First-principles data

compound & symmetry & functional & energy relative to the composition-weighted average of GaCl and GaBr in their Cmcm forms [meV per atom] \\
\hline
orthorhombic ordered GaBr$_{0.5}$Cl$_{0.5}$ & Amm2, no. 38 & LDA & 3.795 \\